Computed values

Calculations on (cyclopentadienyl)trimethoxohafnium adsorbed on a full inhibitor layer of bis(dimethylamino)dimethylsilane (bound by SiMe2(NMe2)2 + H* → SiC4H12N* + C2H7N; 2.1 per nm²), less one molecule per cell, on a-SiO2 with an OH site density of 4.1 sites/nm² (in-plane cell area 1.45 nm², pressure of the gas 10 Pa) with transition-state theory on rev-vdW-DF2//r²SCAN+rVV10 (remark: not checked against measurements; one patch of a glass that a learned potential made; the reference layer relaxed to a lower form; the slab has a lower form; with estimated vibrations) yield a log10(equilibrium coverage) of the molecularly adsorbed species at 250 °C, as a fraction of sites and with reactions neglected of -7.8.